{"formula": "ordered Ga0.5Al0.5Se0.5S0.5", "sg": "P3m1", "xc": "DFT-LDA", "ΔEf [eV/atom]": -0.77}
{"formula": "Hf2WCu", "sg": "P4/mmm", "xc": "PET-OMAD-S (machine-learned potential)", "G_VRH [GPa]": 42.64, "Hill Young's modulus EH [GPa]": 115.9, "C11 [GPa]": 180.7, "C12 [GPa]": 139.6, "C13 [GPa]": 107.9, "C33 [GPa]": 170.0}
{"formula": "ZrTi2S3H3Br3", "sg": "Cm", "xc": "rVV10", "incompressibility [GPa]": 48}
{"formula": "ordered In0.25Al0.75As0.25Sb0.75", "sg": "P3m1", "xc": "GGA-PBEsol", "incompressibility [GPa]": 53}
{"formula": "ordered In0.5Al0.5P0.5As0.5", "sg": "R3m", "xc": "r²SCAN", "remark": "without LO-TO splitting", "highest optical phonon frequency at Γ [1/cm]": 419}
{"formula": "CaAuO2", "sg": "C2/m", "xc": "mBJ", "computed smallest direct gap [eV]": 1.764}
{"formula": "PtNiCu2Al4", "sg": "Pmmm", "xc": "r²SCAN", "ΔEf [eV/atom]": -0.55}
{"formula": "ordered LaRuSi0.75Ge0.25", "sg": "I4mm", "xc": "r²SCAN", "electronic DOS in a window of about ±0.4 eV centered on the Fermi energy [states/eV per atom]": 0.655, "Γ-point frequency of the computational cell's topmost phonon branch [1/cm]": 353.1, "excess enthalpy over a mechanical mixture of P4/nmm LaRuGe and P4/nmm LaRuSi [meV atom⁻¹]": 0.352}